First-principles data

crystal; case; theory; remark; result
gaseous RuO(OH)⁻; singlet, anion of: hydroxooxoruthenium; B2GP-PLYP-D3(BJ)//ωB97X-D3(BJ); a ground state's spin is unsure; "relative electronic energy of the quintet (singlet = 0) 0.39 eV; electronic energy of the triplet state with respect to the singlet state 0.32 eV"
gaseous CoH2F; name: fluorodihydridocobalt; B2GP-PLYP-D3(BJ)//ωB97X-D3(BJ); "a ground state's spin is unsure; a species has a lower, rearranged form"; relative electronic energy of the quintet (singlet = 0) 0.27 eV